Computed values

B3N2As (No. 119) by DFT-HSE06 => calculated minimum vertical band gap 2.002 eV
ZrCdGa2 (No. 123) by DFT-PBEsol (remark: without LO-TO splitting) => highest optical phonon frequency at Γ 216 cm^-1